DFT results

The (11-20) face of trigonal PdPtTe2 in P-3m1 (8.4 Å film) was studied in DFT-PBEsol, where its mean distance to the nearest neighbour equals 2.672 Å, its distance between the film's outermost nuclei equals 6.345 Å and its shortest distance between two atoms equals 2.625 Å.

Within DFT-PBE, the (110) surface of Hf6C5 in C2/m (9.4 Å film) is found to have a mean distance to the nearest neighbour of 2.184 Å, a distance between the film's outermost nuclei of 8.344 Å and a shortest distance between two atoms of 2.103 Å.

The (110) surface of MnCo3 in Pmmm (6.1 Å film) was studied in DFT-PBE, where its mean distance to the nearest neighbour equals 2.435 Å, its distance between the film's outermost nuclei equals 4.913 Å and its shortest distance between two atoms equals 2.404 Å.

Within DFT-r2SCAN, the (11-20) face of epsilon-Hf3N2 (11.2 Å film) is found to have a mean distance to the nearest neighbour of 2.181 Å, a distance between the film's outermost nuclei of 9.588 Å and a shortest distance between two atoms of 2.042 Å.

Within DFT-PBEsol, the (010) face of monoclinic Al6As3SbP2 in Cm (12.1 Å film) is found to have a mean distance to the nearest neighbour of 2.409 Å, a distance between the film's outermost nuclei of 10.67 Å and a shortest distance between two atoms of 2.331 Å.

Within PBE+D3(BJ), an isolated sheet of monoclinic YTaSe6 in Pm (2 layers) is found to have a mean distance to the nearest neighbour of 2.599 Å, a height between the outermost atoms of 16.38 Å and a mean spacing of the layers of 9.581 Å.

The (010) face of monoclinic TiWAl6 in C2/m (7.6 Å film) was studied in DFT-PBE, where its mean distance to the nearest neighbour equals 2.665 Å, its distance between the film's outermost nuclei equals 5.856 Å and its shortest distance between two atoms equals 2.572 Å.

The (11-20) face of rhombohedral PdAuAl4 in R-3m (4.2 Å film) was studied in DFT-PBE, where its mean distance to the nearest neighbour equals 2.547 Å, its distance between the film's outermost nuclei equals 2.186 Å and its shortest distance between two atoms equals 2.496 Å.

The (100) face of monoclinic Sc3AlIn2N6 in C2/m (14.1 Å film) was studied in DFT (LDA), where its mean distance to the nearest neighbour equals 2.107 Å, its distance between the film's outermost nuclei equals 12.57 Å and its shortest distance between two atoms equals 1.957 Å.

The (10-10) surface of MgCd2Se3 in P63mc (11.3 Å film) was studied in DFT-PBE, where its mean distance to the nearest neighbour equals 2.598 Å, its distance between the film's outermost nuclei equals 9.392 Å and its shortest distance between two atoms equals 2.482 Å.

The (11-20) face of rhombohedral ZnInAlS4 in R3m (9.9 Å film) was studied in DFT-PBE, where its mean distance to the nearest neighbour equals 2.347 Å, its distance between the film's outermost nuclei equals 8.194 Å and its shortest distance between two atoms equals 2.215 Å.

Within DFT-PBE, the (110) face of CsCl-type YAu (5.1 Å film) is found to have a mean distance to the nearest neighbour of 2.928 Å, a distance between the film's outermost nuclei of 2.527 Å and a shortest distance between two atoms of 2.928 Å.

The (0001) face of rhombohedral GeSb2Te4 (GST124) in R-3m (12.9 Å film) was studied in DFT-PBEsol, where its mean distance to the nearest neighbour equals 2.958 Å, its distance between the film's outermost nuclei equals 10.81 Å and its shortest distance between two atoms equals 2.943 Å.

The (001) face of MnP-type nickel germanide (5.7 Å film) was studied in DFT-PBEsol, where its mean distance to the nearest neighbour equals 2.318 Å, its distance between the film's outermost nuclei equals 4.450 Å and its shortest distance between two atoms equals 2.306 Å.

Within DFT (LDA), the (11-20) face of trigonal Mg3ZnO4 in P3m1 (8.0 Å film) is found to have a mean distance to the nearest neighbour of 1.909 Å, a distance between the film's outermost nuclei of 6.420 Å and a shortest distance between two atoms of 1.844 Å.

An isolated sheet of monoclinic Mo3S4Te2 in Cm (2 layers) was studied in PBE+D3(BJ), where its mean distance to the nearest neighbour equals 2.469 Å, its height between the outermost atoms equals 9.919 Å and its mean spacing of the layers equals 6.382 Å.